According to DFT (r2SCAN), Rh2Bi3 (space group P63/mmc, #194) has a volume of 23.4 Å³/atom.
At the a search for surface states (r2SCAN) level, TiO(SO4) (space group Pnma) shows a calculated reach of empty surface states into the gap of 0.00 eV, a calculated reach of filled surface states into the gap of 0.26 eV and a calculated part of the gap that surface states fill of 0.26 eV.
According to r2SCAN+rVV10, Cr3TeI7 (space group P3m1, #156) has a volume of 32.4 Å³/atom.
According to r2SCAN+rVV10, the (12-1) C6H6O8N4F4 surface (space group P21/c, #14) has a surface energy of 0.24 J/m2.
At the r2SCAN+U level, the (0001) surface of NiSn(BO3)2 (space group R-3) shows a surface energy of 1.16 J/m2.
According to DFT (r2SCAN), the (017) Ca3Pd4Si4 surface (space group Immm, #71) has a work function of 3.86 eV.
At the r2SCAN+rVV10 level, BaAgPb4 (space group Cmcm, #63) (remark: with spin-orbit coupling) shows an energy above competing phases of 55 meV/atom.
According to RPBE, inverse perovskite Sr3PbO (remark: +4.04 eV on another face) has an adsorption energy of C by RPBE of 3.75 eV.
According to r2SCAN+rVV10, RbBi5Nb4O18 (space group Cm, #8) has a bulk modulus of 61 GPa.
According to DFT-LDA, SrPdGa3 (space group Cmcm, #63) has a bulk modulus of 84 GPa.
According to DFT (r2SCAN), the (100) schafarzikite-type MgSb2O4 surface has a surface energy of 0.50 J/m2.
At the r2SCAN+rVV10 level, chalcopyrite LiInSe2 (space group I-42d, #122) shows a density of 4.50 g/cm³ and a cohesive energy of 3.44 eV/atom. Measurements on LiInSe2 (orthorhombic, Pna21) find a density of 4.47 g/cm³.